We ran r2SCAN on the (100) surface of Pb3SeTe2 (P4/nmm) (11.3 Å film) and found that its CBM depth below vacuum is 3.98 eV.
When a substitutional cadmium impurity at the gallium site (CdGa) in Ga₂Sc₆N (Fm3̄m) (site fraction 1/8) is calculated with HSE06, the D(E) averaged from about 0.4 eV below to about 0.4 eV above EF is 0.674 states/eV per atom.
When Nb₂FeS₆ (C2/m) is calculated with r²SCAN+rVV10, the atomic volume is 19.2 Å³/atom.
We ran PBEsol on Al₂Cu₂Co (I4mm) and found that its theoretical energy band gap is 0.00 eV.
When Zr3ZnIn2 (P4/mmm) is calculated with MACE-MPA-0 (machine-learned potential), the C44 is 73.17 GPa, the Poisson's ratio (Voigt–Reuss–Hill average) is 0.298, the longitudinal wave velocity of the polycrystalline aggregate is 4.551 km/s, the transverse wave speed cT in a polycrystalline solid is 2.441 km/s and the ΘD (elastic) is 294.2 K.
When SnCuAg₂Se₄ (100) (I4̄) (thickness t = 14.7 Å) is calculated with r²SCAN+D3(BJ), the D(E) averaged from about 0.2 eV below to about 0.2 eV above EF is 0.540 states/eV per atom.
When the (010) surface of Sr2Sc2O5 (C2/m) (4.1 Å film) is calculated with HSE06, the theoretical smallest valence-to-conduction band gap at the same k-point is 4.002 eV.
We ran HSE06 on the (001) surface of Cr4SnS8 (F-43m) (5.0 Å film) and found that its largest local spin magnetic moment μ_spin is 2.981 Bohr magnetons.
When a neutral lanthanum vacancy (VLa) (next to 2 C and 4 Se) in La₄CSe₃ (P2/c) (32-site supercell, all Δμ = 0 relative to the elemental phases) is calculated with HSE06 (remark: doubtful: it includes the strain energy of another functional's geometry), the E_f is 3.04 eV.
When Al₃Ti₂Hf₂ (Cmmm) is calculated with MS2, the D(E) averaged from about 0.4 eV below to about 0.4 eV above EF is 0.590 states/eV per atom.
We ran r2SCAN on Sc2CrH6 (Fm-3m) and found that its theoretical smallest valence-to-conduction band gap at the same k-point is 0.818 eV.
When Pb₅SnO₈ (P2/m) is calculated with r2SCAN, the E_f is -1.34 eV/atom.